First-principles data

Q: What does HSE06 on r2SCAN+rVV10 geometries give for perovskite-phase BaTiO₃ with Zn occupying 1 of the Ba sites in 8 formula units (stress-free, space group P4mm) (remark: not checked against measurements)?
A: The computed band gap is 3.3 eV.

Task: estimate the HSE06 on r2SCAN+rVV10 geometries result for cerium-doped o-HfO₂ (Pbcn), dopant content 6.25% of cation sites (clamped to the polar phase's (001) plane at +1% biaxial strain, in its own lowest orientation, one quasi-random Hf30Ce2O64 cell) (remark: not checked against measurements).
Answer: computed band gap (counting any defect levels) 4.0 eV